Calculated properties

Q: What does r²SCAN give for cubic Gd3MgO [Pm-3m, No. 221]?
A: The TDDFT absorption depth at 30.4 nm is 19.7 nm, the TDDFT absorption depth at 58.4 nm is 27.8 nm, the R(30.4 nm) from TDDFT is 1.12 % and the R(58.4 nm) from TDDFT is 0.88 %.

Task: estimate the r2SCAN+U result for SrNi2F6 [P-31m].
Answer: volume per atom 13.9 Å³ per atom

Task: estimate the HSE result for tetragonal Y2CrO6 [I-42m, No. 121] (remark: with a line 88% as strong at 347 cm⁻¹).
Answer: frequency of the most intense IR-active phonon with the HSE06 hybrid functional 903 cm⁻¹

Q: What does r2SCAN+U give for monoclinic Gd2W4O15 [P2_1/c, No. 14]?
A: The mass density is 6.24 g cm⁻³ and the E_compound − E_competing phases is 28 meV per atom.

Q: What does r²SCAN give for triclinic Lu4Hf3O12 [P-1, No. 2]?
A: The BTE-calculated LTC along the a axis at room temperature using r2SCAN is 3.34 W/mK, the lattice thermal conductivity along the b axis at room temperature (BTE, r2SCAN) is 3.04 W/mK, the phonon thermal conductivity along the c axis at room temperature from r2SCAN Boltzmann transport calculations is 2.68 W/mK, the phonon mean free path at 50% cumulative lattice thermal conductivity at room temperature (BTE, r2SCAN) is 39.2 nm, the average lattice thermal conductivity κL at room temperature without isotope scattering (Boltzmann transport equation, r2SCAN) is 3.12 W/mK and the Γ_4ph/Γ_total of heat-carrying phonons at room temperature (r2SCAN, BTE) is 15.5 %.

Task: estimate the r2SCAN+rVV10 result for tetragonal CaGa2SnAs4 [I-42m, No. 121].
Answer: bulk modulus B 56 GPa

Task: estimate the GGA-PBEsol result for tetragonal TiNi4P2 [P4_2/mnm, No. 136] (compare: elements).
Answer: electronic band gap from the PBE functional revised for solids (PBEsol) 0.00 eV

Task: estimate the r2SCAN+rVV10 result for orthorhombic Cu3VTe2Se2 [Cmm2, No. 35].
Answer: volume per atom 23.1 Å³ per atom